| Crystal | Symmetry | System | Method | Density of states within about 0.2 eV of the Fermi level [states/eV per atom] | Spin polarisation near the Fermi level [%] | Largest spin moment on one atom [μB] | Energy relative to the unstrained cell [meV/atom] | Mean in-plane stress, positive in tension [GPa] |
|---|---|---|---|---|---|---|---|---|
| Na2MnNiO4 | I-4m2, tetragonal | (100) plane strained biaxially by -2.4% | PBEsol | 0.255 | 23.98 | 3.248 | 10.12 | -7.077 |